Calculations on HCOOH* → CHOH* + O* on Mo(110) precovered with 7.1 F/nm² (1.12 nm² cell) with RPBE//rev-vdW-DF2 (remark: the barrier may be too high, as the path starts above the reactants' lowest state; the layer rearranges into a higher form than its reference, and a lower one may exist; any barrier to entering the layer is left out) yield a TS energy vs. gas-phase reactant of 0.22 eV.

With RPBE//rev-vdW-DF2, we obtain for the reaction AlH3(N(CH3)3)* → AlH2(N(CH3)3)* + H* on Ir(111) precovered with 11.6 F per nm² (1.03 nm² cell) (remark: the saddle has no imaginary mode on a rigid slab) a TS energy vs. gas-phase reactant of -5.02 eV.